{"formula": "HfSTe", "sg": "P3m1, #156", "case": "Te-site As (AsTe), 1 in 9", "xc": "SevenNet-0 (machine-learned potential)", "remark": "doubtful: it includes the strain energy of another functional's geometry", "substitutional energy [eV]": 0.70}
{"formula": "ZrSn3S8", "sg": "R-3m, #166", "case": "S-site Se (SeS) (next to 3 Sn), 1 in 16", "xc": "SevenNet-0 (machine-learned potential)", "substitutional energy [eV]": 0.05}
{"formula": "TiNb3Al2C2", "sg": "P3m1, #156", "case": "Al-site Ge (GeAl) (next to 6 Al, 3 Nb and 3 Ti), 1 in 8", "xc": "PET-OMAD-S (machine-learned potential)", "substitutional energy [eV]": -0.34}
{"formula": "delafossite AgInO2", "sg": "R-3m, #166", "case": "Ag-site Pb (PbAg), 1 in 7", "xc": "r²SCAN", "remark": "doubtful: it includes the strain energy of another functional's geometry", "substitutional energy [eV]": 0.34}